formula & space group & case & functional & remark & computed band gap at the surface [eV] \\
\hline
Ge1 O1 Se2 Sr1 (001) surface & P2$_1$2$_1$2$_1$ & outermost layer Se, subsurface Sr & r2SCAN & - & 2.77 \\
HgCdSe2 & I-42d & (110) surface, ending in HgCdSe2 over HgCdSe2 & r2SCAN+rVV10 & - & 0.16 \\
alpha-YSF & P4/nmm & (100) surface, ending in YSF over YSF & r2SCAN & - & 1.77 \\
Ag2 F8 Mg1 (010) surface & P2$_1$/c & outermost layer F, subsurface a half-occupied layer of F, AgF, a half-occupied layer of F and Mg & r2SCAN & - & 1.21 \\
zinc titanium nitride (ZnTiN$_2$) & I$\bar{4}$2d & (110) surface plane, outermost layer ZnTiN$_2$, subsurface ZnTiN$_2$ & r2SCAN & - & 1.84 \\
stannite Cu2MnSnSe4 & I-42m & (001) surface, ending in half a plane of Cu over 2 Se, pattern: 2 of 2 that end so & r2SCAN & - & 0.16 \\
barium tellurate (BaTeO$_4$) & P2$_1$/c & (100) surface plane, outermost layer O, subsurface Ba & r2SCAN & - & 3.10 \\
H1 In1 O4 Se1 (011) surface & P$\bar{1}$ & outermost layer SeO (out of SeO$_2$), subsurface O, O (out of SeO$_2$) and InO & r2SCAN & - & 4.11 \\
chalcopyrite ZnSiSb$_2$ (101) surface & - & outermost layer a half-occupied layer of Sb, subsurface Zn, Sb and Si & r2SCAN+rVV10 & - & 0.49 \\
Ag2VO2(PO4) & C2/m & (100) surface, ending in O over O & r2SCAN & - & 1.73 \\
RbGdTe4 & P4/nbm & (101) surface, ending in Te over Te and RbGd & r2SCAN+rVV10 & - & 0.19 \\
Cd2ZnSe2S & Cmc21 & (110) surface, ending in ZnS over CdSe & r2SCAN+rVV10 & - & 1.47 \\
H1 O6 Sr1 Te1 V1 (001) surface & P2$_1$/c & outermost layer H, subsurface O (out of TeO), O, O, Te (out of TeO) and VO & r2SCAN & - & 3.42 \\
wilhelmkleinite (ZnFe$_2$(AsO$_4$)$_2$(OH)$_2$) & - & (011) surface plane, outermost layer O, subsurface a half-occupied layer of Zn and OH & r2SCAN+U & - & 2.25 \\
Cu1 O10 P2 Ti2 (10$\bar{2}$) surface & P2$_1$/c & outermost layer O, subsurface O and Ti & r2SCAN & - & 1.01 \\
praseodymium oxyselenide (Pr$_2$O$_2$Se) & P$\bar{3}$m1 & (10$\bar{1}$0) surface plane, outermost layer a half-occupied layer of Se, subsurface PrO & r2SCAN & 4f levels left out & 2.38 \\
Au1 Ba1 Sb1 Te3 (11$\bar{1}$) surface & P2$_1$/m & outermost layer Te, subsurface Ba & r2SCAN+rVV10 & - & 0.47 \\
NaGdO2 & I41/amd & (001) surface, ending in O over NaGd & r2SCAN & - & 3.00 \\
Ag1 Ni1 O8 S2 (010) surface & P$\bar{1}$ & outermost layer O (out of SO), subsurface S (out of SO) and O & r2SCAN & - & 0.00 \\
Ba1 Ca1 Mg1 O8 Si2 Sr1 (11$\bar{2}$0) surface & P3m1 & outermost layer 2 O, subsurface BaSrCaMgSi$_2$O$_4$ & r2SCAN & - & 4.15 \\
Nb1 S4 (10$\bar{1}$) surface & C2/c & outermost layer S, subsurface 2 S and S & r2SCAN+rVV10 & - & 1.09 \\
β-molybdenum trioxide (110) surface & - & outermost layer 2 O, subsurface Mo$_2$O$_3$ & r2SCAN & - & 1.76 \\
La2 Mg1 O6 V1 (0001) surface & R$\bar{3}$ & outermost layer a half-occupied layer of Mg, subsurface LaO$_3$ & r2SCAN+U & - & 1.04 \\
vacancy-ordered double perovskite rubidium hexabromotitanate(IV) & - & (331) surface plane, outermost layer 2 Br (out of RbBr$_3$), subsurface RbBr (out of RbBr$_3$) and Ti & r2SCAN+rVV10 & - & 1.69 \\
Ga1 In3 P4 (100) surface & P$\bar{4}$3m & outermost layer a half-occupied layer of In, subsurface 2 P & r2SCAN & - & 1.22 \\
Al4Cr2O9 & P-3c1 & (0001) surface, ending in Al over 3 O & r2SCAN+U & - & 3.50 \\
Sr2CoNbO6 & Fm-3m & (311) surface, ending in half a plane of Nb over SrO3 & r2SCAN+U & - & 0.58 \\
Ca2Ge3O8 & C2/m & (31-1) surface, ending in 2 O over Ge & r2SCAN & - & 3.55 \\
Mn1 Se6 Sn5 (131) surface & C2/m & outermost layer Se, subsurface MnSn$_5$Se$_4$ & r2SCAN+rVV10 & - & 0.28 \\
barium uranate (BaUO$_4$) & Pbcm & (010) surface plane, outermost layer a half-occupied layer of O, subsurface Ba & r2SCAN & - & 2.37 \\
Sr2CoWO6 & P-1 & (001) surface, ending in half a plane of Co over O & r2SCAN+U & - & 2.12 \\
Ba2 Cu3 O6 Tm1 (103) surface & P4/mmm & outermost layer O, subsurface O and O & r2SCAN & 4f levels left out & 0.00 \\